First-principles data

formula & symmetry & case & method & result \\
\hline
Li$_{2}$ThTl$_{2}$S$_{4}$ & C2/m & S-site Bi (next to 1 Li), 1 in 16 & GAM & net spin moment of the cell 1.004 μB; largest spin moment on one atom 0.286 μB \\
ScAgAl & P$\bar{6}$2c & - & GGA-PBEsol & volume 18.2 Å³ per atom \\